1. amorphous In-Ga-Zn oxide (In:Ga:Zn = 3:1:1), O atom (bonded to 3 In; 3.58 Å from the defect) at an O vacancy (charge +2; the missing O was bonded to 3 In and 1 Zn; nearest metals Zn at 2.1 Å, In at 2.3 Å, In at 2.4 Å, In at 2.6 Å and Ga at 3.8 Å): r2SCAN meta-GGA (remark: such values missed their lab check; a learned potential made the glass) quadrupole coupling C_Q of ¹⁷O 5.39 MHz, field-gradient asymmetry η 0.32
2. aqueous-phase reaction between HOCl and GeH(SiH3)3 forming HCl and GeH(SiH3)2(OSiH3), 1 mol dm⁻³ in pure water, undissociated forms, no explicit solvent: PBE0-D3(BJ)/SMD//B3LYP-D4 (remark: checked against only a few measurements) Gibbs energy of reaction at 25 °C -306.0 kJ/mol
3. trigonal Al3Ni2 (P-3m1), F_{i} diffusion: PBEsol on rescaled r²SCAN geometries (remark: not checked against measurements; the barrier within one plane is at rougher settings; one hop wasn't confirmed by a DFT saddle, so a barrier may be higher; reaching this path from the most stable site may cost more) migration barrier for diffusion within the (001) plane (without zero-point energy) 0.91 eV, migration barrier for diffusion within the (001) plane (with zero-point energy from r2SCAN) 0.87 eV
4. gas-phase formation of SiH(OCH3)3 and CH4 from SiH(CH3)(OCH3)2 and CH3OH by protonolysis: ωB97M-V//ωB97X-D3(BJ) reaction enthalpy at 298 K -114.7 kJ/mol, Gibbs energy of reaction at 100 °C and 1 bar -105.3 kJ/mol, Gibbs energy of reaction at 200 °C and 1 bar -101.9 kJ/mol, Gibbs energy of reaction at 300 °C and 1 bar -98.3 kJ/mol, Gibbs energy of reaction at 400 °C and 1 bar -94.6 kJ/mol